First-principles data

Within r2SCAN+rVV10, K3H in P-3m1, No. 164 is found to have a D_calc of 1.09 g/cm3, an E_compound − E_competing phases of 78 meV/atom, an E_coh of 1.35 eV atom⁻¹ and a N(EF) of 0.41 per eV per atom. Within r2SCAN+rVV10, KPb3SbTe5 in C2/m, No. 12 is found to have an E_f of -0.52 eV atom⁻¹. BaSrMgTeO6 in F-43m, No. 216 was studied in HSE06, where its calculated Eg^dir equals 4.18 eV. Within r²SCAN, BaPbO2 in Fdd2, No. 43 is found to have an E_f of -2.00 eV atom⁻¹.